Ni2Ga2O5 (C2, No. 5) was studied in r²SCAN+U, where its density equals 6.28 g/cm^3 and its E_hull (compound itself excluded from the hull) equals 23 meV per atom. CdSb4Te4 (P-3m1, No. 164) was studied in r²SCAN+rVV10, where its atomic volume equals 31.9 Å3/atom. Within r²SCAN+rVV10, HfTaMoSe6 (P63/m, No. 176) is found to have an E_f of -0.95 eV atom⁻¹. Within r²SCAN, Mn22GaB6 (F-43m, No. 216) is found to have a K_0 of 111 GPa. Within GGA-PBEsol, Mn6GaGe (I-4m2, No. 119) is found to have an atomic volume of 11.9 Å3/atom. Within r²SCAN, YRh6H12 (R-3, No. 148) is found to have a modulus of elasticity in shear of 32 GPa and a Young's modulus E of 89 GPa. Within r²SCAN+DMFT at 600 K with a fixed double counting, paramagnetic, Fe4CoB3 (I4/mcm, No. 140) (double counting: fixed, bands: r2scan, kelvin: 600) is found to have a band gap of the paramagnetic state from DMFT of 0.0 eV, a DMFT long-time local moment along one axis in the paramagnetic state, maximum over sites of 0.56 μ_B and a largest instantaneous local magnetic moment along one axis from DMFT of 1.82 μ_B. VWNi2 (P-1, No. 2) was studied in r²SCAN, where its magnetization M equals 0.00 μB/atom. Within r²SCAN, RuOs2O6 (P42/mnm, No. 136) is found to have an E_f of -1.12 eV atom⁻¹. Within GGA-PBEsol, Ti7Mn8Ga (Pm-3m, No. 221) is found to have a density of 6.85 g/cm^3, an E_hull (compound itself excluded from the hull) of 77 meV per atom and a DOS(E_F) of 0.88 per eV per atom. YMn2IrPd2 (Pmmm, No. 47) was studied in r²SCAN, where its calculated electronic band gap equals 0.00 eV. ScW2N5 (R32) was studied in r²SCAN, where its magnetization M equals 0.00 μB/atom. Ta2NiH3 (Cc) (compare: mixture) was studied in PBEsol against the same mixture relaxed again, where its PBEsol decomposition energy ΔE_decomp (compound minus competing-phase mixture) equals 5 meV per atom. Within r²SCAN, CoPt2Zn (P4/mmm, No. 123) is found to have an atomic volume of 13.8 Å3/atom. Within r²SCAN+rVV10, Cu4AlP2 (Cm, No. 8) is found to have an E_f of -0.08 eV atom⁻¹. Cu5GaO3S (P21/c, No. 14) was studied in r²SCAN+rVV10, where its density equals 5.95 g/cm^3, its E_hull (compound itself excluded from the hull) equals 120 meV per atom and its cohesive energy E_c equals 4.28 eV atom⁻¹.